DFT results

Crystal; Symmetry; Functional; Remark; Formation energy per atom [eV/atom]
Ru4Ge3Pb; R3; PBE; doubtful: it includes the strain energy of another functional's geometry; 0.03
Zr2PtNiGe2; P-4m2; PBE; -; -0.88
Mo3Ni; Pm-3m; PBEsol; -; 0.10
Ba4FeNiO8; Pc, No. 7; PBEsol; doubtful: it includes the strain energy of another functional's geometry; -2.21